Task: estimate the r²SCAN+rVV10 result for GdCuSb2 (P4/nmm).
Answer: B0 77 GPa

Task: estimate the r2SCAN result for SrEuO2 (R-3m).
Answer: B0 98 GPa

Q: What does r2SCAN give for ScTaGe (I4/mmm)?
A: The B0 is 125 GPa.

Task: estimate the r2SCAN result for Mg4Ir7Ge6 (Im-3m).
Answer: B0 178 GPa